DFT results

Formula, System, Functional, Remark, "Core-level Zn 2p3/2 binding energy (from the vacuum level of the adsorbate-free surface, calibrated to one measured line) [eV]"
bare amorphous InGaZnO4, "surface Zn atom (bonded to 3 O, and to 2 F of the adsorbate; 3.1 Å below the adsorbate-free surface's top heavy atom) beside reacted F2 (split into F (on Ga and Zn) and F (on Zn)), coverage 0.86 per nm²", r2SCAN ΔSCF on r2SCAN+rVV10 geometries, "its lab check passed, but had no case like this; one small patch, and a learned potential made the glass; its calibration, in a metal, may not carry over; other products may be lower", 1027.61
hydroxylated wurtzite ZnO(0001) surface with 5.6 OH per nm² in bridge sites, "surface Zn atom (bonded to 4 O; 1.3 Å below the adsorbate-free surface's top heavy atom; one of 2 alike) beside the adsorbed product of the step O-ZnEt* + O3 → O-Zn(OOOEt)* (earlier: ZnEt2 binds at O-H and loses Et as C2H6), adsorption density 0.92 nm⁻²", HSE06 ΔSCF on r2SCAN+rVV10 geometries, "its lab check passed, but had no case like this; the slab has an unscreened polarization field; the slab's own field lowers the top's lines by roughly 0.2 eV against the substrate's; its calibration, in a metal, may not carry over; the product may have lower forms", 1024.54